Compound	Space group	Functional	Result
Ca2AuO2Cl	R-3m	DFT (LDA)	ε$_s$ 8.8
AgMnSi	P4/nmm	PBEsol+DMFT	largest long-lived d-shell local moment in the paramagnetic state 2.174 μB; highest instantaneous on-site magnetic moment of the d electrons 2.738 μB
Pu$_4$BiAs$_3$	Pm-3m	v2-sregTM	density of electronic states g(E) within roughly 0.2 eV on either side of the Fermi level 1.926 states/eV per atom; spin polarisation near the Fermi level 98.44 %; largest single-site spin moment (m$_{max}$) 4.962 μB
MgGeF$_6$	P-31c	DFT-PBEsol	median optical transition energy 14.34 eV